First-principles data

CeO2 (Fm-3m), fluorite structure, uniaxial tension along [110], all other stress components relaxed by r2SCAN (remark: past the first instability in r2SCAN) => lowest phonon frequency at 15% tensile strain (small-supercell wavevectors, translational modes excluded, negative if imaginary) -1.17 THz, lowest phonon frequency at 22.5% tensile strain (small-supercell wavevectors, translational modes excluded, negative if imaginary) -4.34 THz